Zr6NiSi5 [Amm2], middle pair by HISS (remark: doubtful: it includes the strain energy of another functional's geometry) -> energy change ΔE on forming the pair from isolated defects 0.742 eV
triclinic ScIn5CN5 [P1, no. 1], two widely spaced dopants by PBEsol (remark: doubtful) -> energy change ΔE on forming the pair from isolated defects -0.792 eV
orthorhombic Sr4Mg2In6Al7Cd [Amm2, no. 38], middle impurity pair by MACE-MPA-0 (machine-learned potential) -> energy change ΔE on forming the pair from isolated defects 0.006 eV
triclinic Sn2Pb19S15Se6 [P1, no. 1], small pair separation by HSE06 (remark: doubtful: it includes the strain energy of another functional's geometry) -> energy change ΔE on forming the pair from isolated defects -0.042 eV
monoclinic Ga12Al4AsN13P2 [Pm, no. 6], small pair separation by TM (remark: doubtful: it includes the strain energy of another functional's geometry) -> energy change ΔE on forming the pair from isolated defects -0.236 eV
MnMo5Ru2C4N4 [P3m1], close pair by r²SCAN (remark: doubtful: the cells may differ in a second way, such as a distortion that only some of them made, so their differences needn't come from the stated change) -> energy change ΔE on forming the pair from isolated defects -0.536 eV
monoclinic Ir-Fe-Sn compound Ir9FeSn8 [Cm, no. 8], two widely spaced dopants by MACE-MPA-0 (machine-learned potential) -> energy change ΔE on forming the pair from isolated defects 0.014 eV
triclinic Ga19Pb2N9P12 [P1, no. 1], small pair separation by vdW-DF2 (remark: doubtful: it includes the strain energy of another functional's geometry) -> energy change ΔE on forming the pair from isolated defects -2.341 eV
trigonal Al4GaB7P12 [P3m1, no. 156], middle impurity pair by r²SCAN (remark: doubtful: the reference from which the result counts may be unsound) -> energy change ΔE on forming the pair from isolated defects -0.522 eV
Ge8Ru2AsP7 [P1], middle pair by rev-vdW-DF2 (remark: doubtful: it includes the strain energy of another functional's geometry) -> energy change ΔE on forming the pair from isolated defects 0.041 eV
monoclinic magnesium aluminum cadmium telluride Mg3Al2Cd16Te21 [Cm, no. 8], small pair separation by PBEsol (remark: doubtful: the cell, or its vacuum, may be too small for this result) -> energy change ΔE on forming the pair from isolated defects 0.019 eV
triclinic scandium niobium germanide Sc9NbGe6 [P1, no. 1], middle impurity pair by HSE12s (remark: doubtful: it includes the strain energy of another functional's geometry) -> energy change ΔE on forming the pair from isolated defects 0.028 eV